Calculated properties

r2SCAN predicts that a neutral rhodium vacancy (V_Rh) (9-fold site) in HfRhSn in #190 (supercell of 36 atoms) has a near-Fermi-level density of states (DOS, window half-width ≈ 0.4 eV) of 0.361 states/eV per atom.
PBEsol predicts that a substitutional lead impurity at the germanium site (Pb_Ge) in La₁₀Ge₃As₃ in #189 (site fraction 1/6) has a near-Fermi-level density of states (DOS, window half-width ≈ 0.4 eV) of 1.011 states/eV per atom.